- Cs₃Sc₂AlF₁₂ (P1̄, no. 2): NEVPT2 energy of Cr³⁺'s ⁴T2 band 1.74 eV, energy of Cr³⁺'s ⁴T1(F) band 2.88 eV
- Pb₃O₄ (red lead) (Pbam, no. 55): HSE06 theoretical least direct gap 2.65 eV, density 9.31 g/cm³, energy above competing phases 54 meV/atom; vs lab value: Pb3O4 (P42/mbc): density = 9.1 g/cm³ (298 K)
- ZrMn6Ge6 (P6/mmm): r²SCAN density 7.74 g/cm³, cohesive energy 4.00 eV/atom, states at Fermi level 0.273 per eV per atom
- Sr₄RuO₆ (R3̄c, no. 167): HSE06 theoretical least direct gap 1.94 eV